Formula & Space group & Functional & Magnetization M [μB per atom] \\
\hline
CuF3 & R-3c & r2SCAN & 0.00 \\